Nb4Te3 (R-3m, rhombohedral) was studied in r2SCAN+rVV10, where its density ρ equals 8.446 g/cm³, its mean nearest-neighbor separation equals 2.793 Å, its a equals 3.434 Å, its unit-cell edge length c equals 43.58 Å and its mean first-shell distance at the Nb site equals 2.805 Å.

Li2TaSbO6 (P4/m, tetragonal) was studied in PBE, where its density ρ equals 5.939 g/cm³, its mean nearest-neighbor separation equals 2.063 Å, its a equals 5.410 Å, its unit-cell edge length c equals 3.942 Å and its average distance from the Sb site to its 6 nearest neighbors equals 1.983 Å.

defect chalcopyrite ZnGa2Se4 was studied in PBE, where its density ρ equals 4.929 g/cm³, its mean nearest-neighbor separation equals 2.462 Å, its a equals 5.630 Å, its unit-cell edge length c equals 11.07 Å and its average distance from the Ga site to its 4 nearest neighbors equals 2.456 Å. In experiments on ZnGa2Se4 (I-4), the density is 5.1 g/cm³ and a = 5.496, c = 10.99 Å (thiogallate).

Within PBE+D3(BJ), Cd2AsCl (P3m1, trigonal) is found to have a density ρ of 4.772 g/cm³, a mean nearest-neighbor separation of 2.624 Å, an a of 4.466 Å, a unit-cell edge length c of 6.753 Å and an average distance from the Cl site to its 4 nearest neighbors of 2.829 Å.